Computed values

| crystal | space group | system | method | remark | distance between Ti and its 3 nearest O neighbours [Å] | radial force constant kr between Ti and each of its 3 nearest O neighbours [eV/Å²] | Ti–O distance (4th nearest O atom) [Å] | k_stretch(Ti–O) for the 4th nearest O [eV/Å²] | Ti–O distance (5th nearest O atom) [Å] | k_stretch(Ti–O) for the 5th nearest O [eV/Å²] |
|---|---|---|---|---|---|---|---|---|---|---|
| ZnInGaO4 | R3m | Ti on Zn's site, ordered model, charge +2 | HSE06 | its small supercell probably lowers the symmetry | 1.85 | 14.2 | 1.86 | 11.3 | 2.34 | -1.7 |